First-principles data

compound  case  functional  remark  result
the reaction CH3C(O)2CHC(O)O* → CH3C(O)2CHCO* + O* on Rh(100)  -  harmonic transition-state theory on r2SCAN+rVV10//rev-vdW-DF2  the same calculation in rev-vdW-DF2 missed its lab check on barriers  log10 of the forward rate constant in s⁻¹ at 200 °C 1.0; log10 of the forward rate constant in s⁻¹ at 300 °C 3.2; log10 of the forward rate constant in s⁻¹ at 400 °C 4.8; log10 of the site-normalized backward rate constant in s⁻¹ at unit coverages, 300 °C 0.5
reaction TiCpCl3* → TiCpCl2* + Cl* on Al-terminated γ-TiAl(110) precovered with 6.6 H per nm²  slab cell with a surface area of 1.37 nm²  harmonic transition-state theory on r2SCAN+rVV10//rev-vdW-DF2  the same calculation in rev-vdW-DF2 missed its lab check on clean surfaces' barriers; the energy of spin polarization is rev-vdW-DF2's; the layer rearranges into a lower form than its reference; counts from the reactant's rearranged layer; the top may be too high, as its layer is in a higher form than the reactant's; the slab's lower magnetic state isn't used; may be too fast, as any rise to the separated fragments isn't counted  log10 of the forward rate constant in s⁻¹ at 200 °C 11.9; log10 of the forward rate constant in s⁻¹ at 300 °C 12.0; log10 of the forward rate constant in s⁻¹ at 400 °C 12.1
SiH₃Br* → SiH₃* + Br* step on ZrSi₂(021) with Si termination and axes c < a < b  -  harmonic transition-state theory on optB88-vdW//rev-vdW-DF2  the same calculation in rev-vdW-DF2 missed its lab check on barriers  log10 of the forward rate constant in s⁻¹ at 200 °C 10.5; log10 of the forward rate constant in s⁻¹ at 300 °C 10.7; log10 of the forward rate constant in s⁻¹ at 400 °C 10.9; log10 of the site-normalized backward rate constant in s⁻¹ at unit coverages, 300 °C -2.9; log10 of the reactive uptake coefficient per gas-surface collision at T = 300 °C -0.9
MoOCl₄* → MoCl₄* + O* on Mo(321) precovered with 10.8 NH/nm²  slab cell with a surface area of 1.11 nm²  harmonic transition-state theory on RPBE//rev-vdW-DF2  the layer rearranges into a higher form than its reference, and a lower one may exist; a pose with a barely broken bond is lower; an adsorbed state may be short-lived; only an estimate, as no saddle converged; may be too fast, as any rise to the separated fragments isn't counted  log10 of the forward rate constant in s⁻¹ at 200 °C 7.3; log10 of the forward rate constant in s⁻¹ at 300 °C 8.2; log10 of the forward rate constant in s⁻¹ at 400 °C 8.9
reaction Ni(CH2CHCH2)(Cp)* + H* → Ni(CH2CHCH2)* + CpH* on Ni/Si-terminated NiSi(111) precovered with 2.6 H per nm²  slab cell with a surface area of 1.16 nm²  harmonic transition-state theory on RPBE//rev-vdW-DF2  the layer rearranges into a higher form than its reference, and a lower one may exist; DFT didn't follow the whole path; may be too fast, as any rise to the separated fragments isn't counted  log10 of the forward rate constant in site⁻¹ s⁻¹ at 200 °C and unit coverages 3.9; log10 of the forward rate constant in site⁻¹ s⁻¹ at 300 °C and unit coverages 5.5; log10 of the forward rate constant in site⁻¹ s⁻¹ at 400 °C and unit coverages 6.7
the reaction AlH(CH3)2* → AlH(CH3)* + CH3* on Al/Ni-terminated NiAl(110) precovered with 2.4 (Cp) per nm²  1.64 nm² cell  harmonic transition-state theory on optB88-vdW//rev-vdW-DF2  the same calculation in rev-vdW-DF2 missed its lab check on clean surfaces' barriers; the layer rearranges into a higher form than its reference, and a lower one may exist; the search may have missed a lower arrangement of the layer  log10 of the forward rate constant in s⁻¹ at 200 °C 5.7; log10 of the forward rate constant in s⁻¹ at 300 °C 7.0; log10 of the forward rate constant in s⁻¹ at 400 °C 7.8
reaction Al(hfac)Cl2* → AlCl2* + hfac* on Al/Cu-terminated θ-CuAl2(101)  hfac: hexafluoroacetylacetonate  harmonic transition-state theory on rev-vdW-DF2  this method missed its lab check on barriers; the surface itself rearranges; DFT didn't follow the whole path  log10 of the forward rate constant in s⁻¹ at 200 °C 3.0; log10 of the forward rate constant in s⁻¹ at 300 °C 4.7; log10 of the forward rate constant in s⁻¹ at 400 °C 6.0; log10 of the site-normalized backward rate constant in s⁻¹ at unit coverages, 300 °C 7.7
HCHO(a) → HCO(a) + H(a) on Ru(0001) precovered with 1.3 1,5-COD/nm²  1.59 nm² cell, cod: 1,5-cyclooctadiene  harmonic transition-state theory on RPBE//rev-vdW-DF2  -  log10 of the forward rate constant in s⁻¹ at 200 °C 12.4; log10 of the forward rate constant in s⁻¹ at 300 °C 12.6; log10 of the forward rate constant in s⁻¹ at 400 °C 12.7; log10 of the site-normalized backward rate constant in s⁻¹ at unit coverages, 300 °C 8.2
Al(CH₃)Cl₂(ads) → Al(CH₃)Cl(ads) + Cl(ads) on Al-terminated D023-ZrAl₃(110)  -  harmonic transition-state theory on optB88-vdW//rev-vdW-DF2  the same calculation in rev-vdW-DF2 missed its lab check on barriers  log10 of the forward rate constant in s⁻¹ at 200 °C 11.4; log10 of the forward rate constant in s⁻¹ at 300 °C 11.6; log10 of the forward rate constant in s⁻¹ at 400 °C 11.8; log10 of the site-normalized backward rate constant in s⁻¹ at unit coverages, 300 °C 11.7; log10 of the reactive uptake coefficient per gas-surface collision at T = 300 °C 0.0
Ir(CH₂CHCH₂)₂(ads) → Ir(CH₂CHCH₂)(CH₂CHCH)(ads) + H(ads) on the Ir(111) surface  -  harmonic transition-state theory on rev-vdW-DF2  this method missed its lab check on barriers  log10 of the forward rate constant in s⁻¹ at 200 °C 9.6; log10 of the forward rate constant in s⁻¹ at 300 °C 10.1; log10 of the forward rate constant in s⁻¹ at 400 °C 10.5; log10 of the site-normalized backward rate constant in s⁻¹ at unit coverages, 300 °C 6.2
reaction Co(tmeda)Cl* → CoCl* + tmeda* on Co/Si-terminated CoSi(100)  tmeda: tetramethylethylenediamine  harmonic transition-state theory on rev-vdW-DF2  this method missed its lab check on barriers  log10 of the forward rate constant in s⁻¹ at 200 °C 7.2; log10 of the forward rate constant in s⁻¹ at 300 °C 8.4; log10 of the forward rate constant in s⁻¹ at 400 °C 9.2; log10 of the site-normalized backward rate constant in s⁻¹ at unit coverages, 300 °C 8.5
the reaction NiHCl* + H* → NiCl* + H2* on Al-terminated Ni2Al3(10-11)  -  harmonic transition-state theory on rev-vdW-DF2  this method missed its lab check on barriers; the saddle is only one stage's, and another may be higher; DFT didn't follow the whole path  log10 of the forward rate constant in site⁻¹ s⁻¹ at 200 °C and unit coverages 5.2; log10 of the forward rate constant in site⁻¹ s⁻¹ at 300 °C and unit coverages 6.7; log10 of the forward rate constant in site⁻¹ s⁻¹ at 400 °C and unit coverages 7.7; log10 of the site-normalized backward rate constant in s⁻¹ at unit coverages, 300 °C 10.0